DFT results

* ordered In0.25Ga0.75P0.75As0.25 (R3m), neutral As antisite on the In site (As_In), relative to the pure elements, supercell of 32 atoms: LDA (remark: doubtful: it includes the strain energy of another functional's geometry) E_form 1.42 eV